Computed values

RPBE gives H2Se/NiSi(010), clean surface, Pnma setting (b shortest) (molecularly adsorbed at 0.89 per nm²) (remark: the thin slab distorts; the surface is metastable, as it has a lower form; at best metastable, as a reacted form is lower in r2SCAN+rVV10) a shortest Se_ads–Ni_surf bond distance of 2.49 Å.